As_In near the HfO<sub>2</sub>/In-terminated InAs(001) interface, 0.9 Å into the InAs from interface 2, the lower cation-terminated (001) face of InAs against HfO2, at a site bonded to 2 As + 2 O by hybrid DFT (HSE06) (remark: one site in one model; shallow levels aren't counted) => stable charge across the gap of InAs 2 e
O vacancy near the Al<sub>2</sub>O<sub>3</sub>/In-terminated InAs(001) interface, 1.8 Å into the amorphous Al2O3 from interface 2, the lower cation-terminated (001) face of InAs against Al2O3, at a site bonded to 3 Al by TASK (remark: one site in one model; shallow levels aren't counted; the defect moves or rebonds away from this site; a lower structure may be missing) => stable charge across the gap of InAs 2 e